fcc Ir in Fm-3m
functional: PBEsol
lattice constant a: 3.833 angstrom
lab value: a = 3.839 Å (fcc, synthetic)